DFT results

1. aqueous-phase rupture of the Si–O linkage by H2O in titanium silicate modeled as the cluster Si(OH)3-OTi(OH)3, associative pathway in pure water, 3 extra explicit H2O: r2SCAN-D4/SMD//B3LYP-D4 (remark: this method missed its lab check; the change with temperature is unreliable; the metal has fewer neighbors than in many solids, so may react far more easily than its film; the metal may hold too few waters; forms with a further bridge, which can be much lower, were left out) base-10 logarithm of the per-bond Eyring rate (s⁻¹) in neat water at 80 °C 2.3, base-10 logarithm of the per-bond Eyring rate (s⁻¹) in neat water at 160 °C 2.5
2. gallium zinc oxide (amorphous, 1 Ga per 5 Zn), Zn atom (neighbours O at 1.97, 1.98, 2.01 and 2.02 Å; nearest metal Zn at 3.03 Å; 2.3 Å from the defect) at an O vacancy holding two H (charge +1; as two H on metals; the missing O was bonded to 2 Ga and 1 Zn; nearest metals Ga at 1.7 Å, Zn at 1.8 Å, Ga at 2.9 Å, Zn at 3.5 Å and Zn at 3.5 Å): LAK on r2SCAN geometries (remark: a learned potential made the glass; this form is never the stable one in HSE06) l = 0 component of the spin population in the atom's PAW augmentation sphere -0.004 electrons, p-orbital spin population in the atom's PAW sphere -0.004 electrons, nd↑ − nd↓ in the atom's PAW sphere 0.009 electrons
3. the second transition state in the aqueous cleavage of the Si-N bond of Si(NHSiH3)2(OH)-NHSiH3 (a cluster model of silicon nitride) by HF, 3 further explicit waters, etchant at 1 mol/L, associative path; at this point: Si-N breaks: ωB97M-V/SMD//B3LYP-D4 Wiberg bond index (WBI) for the Si-N bond to the departing group 0.17, intrinsic atomic orbital (IAO) charge on the Si center 1.84 e, IAO atomic charge on the departing N atom -1.00 e
4. Si–Si bond rupture on H₂O attack in aqueous medium (silicon represented by the cluster SiH2(OH)–Si(SiH3)3), 3 additional explicit water molecules, pure water, direct pathway without an adduct: r2SCAN-D4/SMD//B3LYP-D4 (remark: this method missed its lab check; in ωB97M-V/SMD it lies below a neighboring minimum, so is no barrier from that side) Gibbs free energy of the second transition state (H transfer) relative to the separated reactants at 25 °C 34.4 kJ/mol
5. non-crystalline In–Ga–Zn oxide with [In]:[Ga]:[Zn] = 1:3:2, O atom (bonded to 2 Ga and 1 Zn; 3.58 Å from the defect) at an O vacancy holding one H (charge -1; as H on metal; the missing O was bonded to 2 In and 1 Ga; nearest metals In at 1.4 Å, In at 1.8 Å, Ga at 2.3 Å, Zn at 3.4 Å and Zn at 3.4 Å): LAK on r2SCAN geometries (remark: such values missed their lab check; a learned potential made the glass; metals trap two of the electrons, and in HSE06 such forms are almost never as stable as charge +1) NQCC C_Q for ¹⁷O 5.24 MHz
6. amorphous Si3N4 with 4.3×10¹⁴ cm⁻² NH2 and 4.3×10¹⁴ cm⁻² NH, reaction [C2HN3]H* + RuO4 → [C2HN3]ORuO2(OH)* at a full inhibitor layer of 1,2,4-triazole (bound by triazole + NH2* → C2H2N3* + NH3; 3.4 per nm²), less one molecule per cell,, supercell area of 1.16 nm²: r2SCAN+rVV10 (remark: not checked against measurements; its edge-sharing tetrahedra may be unusually reactive; one patch of a glass that a learned potential made; the slab has a lower form) ΔETS (vs. separated reactants) 0.52 eV, transition-state energy relative to the adsorbed state 1.15 eV, reaction energy before product desorption, relative to the separated reactants -1.54 eV
7. hydroxylated β-Ga2O3(010), with 5.8 terminal OH and 5.8 bridging OH per nm², band of the bend of OH bonded to two Ga (the 6th highest in wavenumber of 6 such; 2 modes per cell), 1.4 nm² cell: DFT-PBEsol (remark: such values missed their lab check in r2SCAN+rVV10) harmonic vibrational frequency (intensity-weighted average) 817 1/cm
8. amorphous Ta2O5 with 4.7 OH per nm², reaction O-H* + Ru(PhEt)(Et-chd) → O-Ru(PhEt)(Et-chd·H)* (Ru(PhEt)(Et-chd) = (1-ethyl-1,4-cyclohexadiene)(ethylbenzene)ruthenium), 1.27 nm² cell, gas at 10 Pa: transition-state theory on rev-vdW-DF2//r2SCAN+rVV10 (remark: this method missed its lab check on sticking probabilities; a lower path may exist; a structure isn't fully relaxed; one patch of a glass that a learned potential made; the slab has a lower form; with estimated vibrations) Arrhenius activation energy Ea with the adsorbed state as initial state, T = 250 °C 0.68 eV, log10 of the rate constant from the adsorbed state in s⁻¹ at 250 °C 5.2, log₁₀ of the forward reaction rate per surface site (s⁻¹) at 250 °C, back reaction ignored 1.6
9. wurtzite AlN (space group P63mc), vacancy of Al, charge -2, spin 1/2, about Cs symmetry, nucleus: N with 4 Al at 1.89 to 1.90 Å, 2.89 Å from the atom with the most spin, mean of 2 alike: DD-PBE0 on HSE06 geometries isotropic part of the nitrogen-14 hyperfine tensor 3.71 MHz, nitrogen-14 anisotropic hyperfine parameter (A∥ − a)/2 2.06 MHz, ¹⁴N NQCC -0.04 MHz, ∫(ρ↑ − ρ↓) dV over the atom's Voronoi cell 0.034 electrons
10. neutral C atom interacting with a neutral Mo atom in vacuum, lowest electronic state found, classical scattering, repulsive part of the potential, vs. center-of-mass energy: scalar-relativistic MP2 (remark: not checked against measurements) transport cross section at 100 eV 2.41 Å², transport cross section at 300 eV 1.45 Å², transport cross section at 1000 eV 0.678 Å², transport cross section at 3000 eV 0.297 Å²
11. interface between SiO2 and Si(110) in model 2, Si dangling bond (backed by three Si, a centre of the Pb family) near the interface, 1.2 Å deep in Si, measured from interface 1: DFT (r2SCAN) (remark: one site in one model; the same calculation in HSE06 failed its lab check) U_eff (q = 0) 0.86 eV
12. gaseous CHCCHCO, 10 Pa in 100 Pa N2: unimolecular rate theory on r2SCAN-D4//PBE0-D3(BJ) (remark: the same calculation in ωB97M-V missed its lab check on main-group rates; faster routes may be missing; the fastest channel needs a change of spin, so may be far slower) decadic logarithm of the maximum total rate coefficient for single-step unimolecular decomposition in s⁻¹ at 100 °C -14.2, decadic logarithm of the maximum total rate coefficient for single-step unimolecular decomposition in s⁻¹ at 200 °C -8.2, decadic logarithm of the maximum total rate coefficient for single-step unimolecular decomposition in s⁻¹ at 300 °C -4.5, decadic logarithm of the maximum total rate coefficient for single-step unimolecular decomposition in s⁻¹ at 400 °C -1.9, T at which k_uni,max = 0.01 s⁻¹ (upper bound, all one-step unimolecular decomposition channels) 395 °C
13. dissociation of adsorbed Ru(CH3C(O)CHC(CH2)O)(acac) into Ru(acac)* and CH3C(O)CHC(CH2)O* on Ru(10-15), acac: acetylacetonate: rev-vdW-DF2 d(Ru–O) at the transition state for the bond being cleaved 2.36 Å, absolute value of the transition-state imaginary frequency, frozen slab 104 1/cm, net Bader charge of the adsorbate at the transition state -1.45 e, ΔZPE‡ (forward) -0.08 eV
14. α-AlF3(01-12) at its fivefold site, reaction Al(NH2)* + 2 F* → Al vacancy + AlF2(NH2)(g) at a top Al atom (originally bonded to 5 F), 1.92 nm² cell: ωB97M-V//r2SCAN+rVV10 (remark: not checked against measurements) desorption energy (E_des) of the etch product 5.84 eV
15. amorphous In-Ga-Zn oxide (In:Ga:Zn = 1:4:1), O atom (bonded to 2 Ga and 2 Zn; 3.86 Å from the defect) at interstitial H (charge -1; as H on metal; nearest metals In at 1.9 Å, In at 2.0 Å, Zn at 2.8 Å, In at 2.9 Å and Ga at 3.2 Å): LAK on r2SCAN geometries (remark: such values missed their lab check; a learned potential made the glass; usually not the lowest form at this charge) NQCC C_Q for ¹⁷O 2.55 MHz
16. wurtzite AlN with 33.3% Sc on the cation sublattice, (0001)-oriented film at -1% epitaxial strain, biaxial, one Al32Sc16N48 special quasirandom structure, uniform switching through the hexagonal layered (h-BN-type) phase: DFT (r2SCAN) switched charge density along c divided by two (Ps) 117.7 μC/cm2
17. wurtzite GaN with 50% Sc on the cation sublattice, (0001)-oriented film at -3% biaxial strain, single Ga24Sc24N48 special quasirandom structure: DFT (LDA) (remark: not checked against measurements) squared thickness-mode coupling factor k_t² 8.2 %
18. amorphous SiO2 with 4.1 Si-CH3 per nm², C atom (in C5H8O2; bonded to O and 3 C; C-O 1.40 Å, C-C 1.50 to 1.52 Å) of reacted acetylacetone (enol) (turned into C6H11O2 (with CH3 from the slab, on Si)), coverage 0.69 per nm²: r2SCAN+rVV10 (remark: one small patch, and a learned potential made the glass; other products may be lower) z coordinate relative to the highest non-hydrogen atom of the slab without adsorbate 2.3 Å
19. gaseous AlH2(AsH3), name: (arsine)dihydridoaluminium: ωB97M-V//ωB97X-D3(BJ) proportion of Al 3p character in the extra electron's orbital in the optimised anion structure 54 %, proportion of Al 3s character in the extra electron's orbital in the optimised anion structure 26 %, proportion of H 1s character in the extra electron's orbital in the optimised anion structure 14 %, rms radius of the added electron's orbital at the anion equilibrium geometry 2.2 Å
20. amorphous SiOCN containing 11 atomic percent hydrogen (modeled as Si40O40N18C10H14), reaction Si-C + H2O → Si-OH + H-C of one molecule with one Si-C bond, for one 1.98 Å Si–C bond selected for low transition-state energy, attacked Si coordinated by 3 O and 1 C, leaving C by 2 H and 2 Si, at 101°, 102° and 140° to the breaking bond: PBE0-D3(BJ) on r2SCAN+rVV10 geometries (remark: barely checked against measurements; the glass is a bond-switching model; probably about 0.2 eV too low, to judge by coupled cluster on molecules) ETS (vs. free gas + empty glass) 0.65 eV, activation barrier ΔE‡ referenced to the molecule's most stable precursor state at the bond 0.48 eV
21. cleavage of fluorine from surface-bound SiF2N(CH3)2, with SiFN(CH3)2 and F both staying adsorbed, on tetragonal WSi2(112) terminated by silicon: harmonic transition-state theory on r2SCAN+rVV10//rev-vdW-DF2 (remark: the same calculation in rev-vdW-DF2 missed its lab check on barriers) log10 k_fwd (s⁻¹) at 200 °C 4.8, log10 k_fwd (s⁻¹) at 300 °C 6.2, log10 k_fwd (s⁻¹) at 400 °C 7.2
22. SiMe2(NMe2)2 adsorbed on TiN(111), with a full layer of O in the places of the next N, non-dissociative adsorption, θ = 1.08 nm⁻²: r2SCAN+rVV10 (remark: an idealized termination; a bond of the surface opens) length of the shortest adsorbate-to-surface N-Ti bond 2.27 Å, largest change in Si-N bond length on adsorption 0.049 Å, largest change in C-N bond length on adsorption 0.040 Å, largest change in Si-C bond length on adsorption -0.020 Å
23. reaction H2* + O* → OH* + H* on Mo(110): optB88-vdW//rev-vdW-DF2 (remark: not checked against measurements) ΔE of reaction with adsorbates at infinite separation 0.12 eV
24. anatase TiO2 co-doped with 2 V on Ti and 2 N on O sites per 8 formula units, lowest-energy config. found, stress σ = 0: HSE06 on r2SCAN+rVV10 geometries (remark: the same calculation in r2SCAN+rVV10 missed its lab check; these methods wrongly put other TiO2 phases below rutile) relative phase energy E − E(rutile) -102.0 meV per formula unit
25. polar orthorhombic (Pca21) HfO2 with Ca on 3.12% of the cation sites and compensating vacancies on 1.56% of the O sites, (111) film at 0% biaxial strain, one quasi-random Hf31CaO63 cell, uniform polarization reversal through the tetragonal structure: r2SCAN+rVV10 volume per cation site (TS) 33.18 Å³, theoretical energy band gap (at the transition state) 4.6 eV
26. Nb (space group Im-3m), in shear on (123) along [11-1], other stresses relaxed: DFT (r2SCAN) (remark: the structure may change to another form before the highest stress) minimum phonon frequency over q-points commensurate with a small supercell at a shear strain of 24.5% (excluding acoustic modes at Γ, imaginary given as negative) 1.64 THz
27. a-InGaZnO4 model prepared by cooling at 3 K/ps, O atom (bonded to 1 In and 2 Zn; 3.78 Å from the defect) at interstitial H (charge -1; as a hydroxyl; nearest metals Ga at 2.4 Å, In at 2.7 Å, Ga at 2.7 Å, In at 2.9 Å and Ga at 3.2 Å): DFT (r2SCAN) (remark: such values missed their lab check; a learned potential made the glass; it may ionize in a larger cell; metals trap two of the electrons, and in HSE06 such forms are almost never as stable as charge +1) NQCC C_Q for ¹⁷O 4.64 MHz, EFG asymmetry parameter η 0.55
28. non-crystalline In–Ga–Zn oxide with [In]:[Ga]:[Zn] = 5:1:6, Zn atom (bonded to 5 O; 3.82 Å from the defect) at an O vacancy holding two H (charge 0; as two H on metals; the missing O was bonded to 2 In and 1 Ga; nearest metals Ga at 1.8 Å, In at 2.1 Å, Zn at 3.0 Å, In at 3.2 Å and Zn at 3.4 Å): DFT (r2SCAN) (remark: such values missed their lab check; a learned potential made the glass; includes a lasting rearrangement of the glass; the sign means little, as η is near 1) ⁶⁷Zn quadrupole coupling constant (C_Q) 11.5 MHz, EFG asymmetry parameter η 0.96
29. aqueous cleavage of the Si-O bond of Si((CH2)3NH2)(OH)2-OSiH3 (a cluster model of a low-k film or a silane's monolayer) by HF2⁻, 1 M etchant, 3 more waters treated explicitly, associative channel: ωB97M-V/SMD//B3LYP-D4 (remark: this method missed its lab check) maximum Gibbs energy rise from the reactants or any minimum to a later transition state at 25 °C 51.6 kJ/mol, base-10 logarithm of the per-bond Eyring rate in s⁻¹ at 25 °C and an etchant concentration of 1 mol L⁻¹ 3.8, log k2 (Eyring, per bond, k2 in M⁻¹ s⁻¹, 25 °C, infinite dilution) 5.3
30. bare Cu(111) surface, reaction HfCl4 → HfCl3* + Cl* at a full inhibitor layer of methanesulfonic acid (bound by MeSO3H → CH3SO3* + ½ H2; 5.4 per nm²), supercell area of 1.48 nm²: r2SCAN+rVV10 (remark: not checked against measurements; the inhibitors move aside, over an unknown barrier; the reference layer relaxed to a lower form) reaction energy before product desorption, relative to the separated reactants -2.16 eV
31. gaseous HfH2⁻, doublet, anion of: hafnium dihydride: ωB97X-D3(BJ) zero-point energy 0.194 eV
32. gaseous PdH(acac)⁻, doublet, anion of: (acetylacetonato)hydridopalladium: ωB97X-D3(BJ) palladium–hydrogen distance (centre to ligand) 1.607 Å, shortest central atom–ligand distance d(Pd–O) 2.191 Å, maximum centre-to-ligand Pd–O distance 2.322 Å, smallest H–Pd–O valence angle 103 °, ∠(H–Pd–O)_max 173 °, oxygen–palladium–oxygen angle 84 °